Calculated properties

r2SCAN+DMFT at 600 K predicts that NiO2Pt (space group R-3m, rhombohedral) (double counting: following, bands: r2scan, kelvin: 600) (remark: with mostly assumed scattering) has a paramagnetic-state electron thermal conductivity at 600 K from dynamical mean-field theory of 67.7 W/(m·K).
r2SCAN+DMFT at 600 K with a fixed double counting predicts that Co2GeY (space group Pnma, orthorhombic) (double counting: fixed, bands: r2scan, kelvin: 600) (remark: with mostly assumed scattering) has a paramagnetic-state electron thermal conductivity at 600 K from dynamical mean-field theory of 13.7 W/(m·K).
r2SCAN+DMFT at 600 K with a fixed double counting predicts that Ir2KO4 (space group P21/m, monoclinic) (double counting: fixed, bands: r2scan, kelvin: 600) (remark: with mostly assumed scattering) has a paramagnetic-state electron thermal conductivity at 600 K from dynamical mean-field theory of 4.5 W/(m·K).
r2SCAN+DMFT at 600 K with J = 0.5 eV and a fixed double counting predicts that CoPt8 (space group I4/mmm, tetragonal) (j: 0.5, double counting: fixed, bands: r2scan, kelvin: 600) (remark: with mostly assumed scattering) has a paramagnetic-state electron thermal conductivity at 600 K from dynamical mean-field theory of 94.3 W/(m·K).
r2SCAN+DMFT at 600 K with a fixed double counting gives Mn4Al3Si5 (space group P4mm) (double counting: fixed, bands: r2scan, kelvin: 600) (remark: with mostly assumed scattering) a paramagnetic-state electron thermal conductivity at 600 K from dynamical mean-field theory of 3.8 W/(m·K).
r2SCAN+DMFT at 600 K with a fixed double counting predicts that Fe4Ga11Ge (space group P2/m, monoclinic) (double counting: fixed, bands: r2scan, kelvin: 600) (remark: with mostly assumed scattering) has a paramagnetic-state electron thermal conductivity at 600 K from dynamical mean-field theory of 2.3 W/(m·K).
r2SCAN+DMFT at 600 K with a fixed double counting gives CdCo5In10 (space group Pm, monoclinic) (remark: with mostly assumed scattering) a paramagnetic-state electron thermal conductivity at 600 K from dynamical mean-field theory of 8.8 W/(m·K).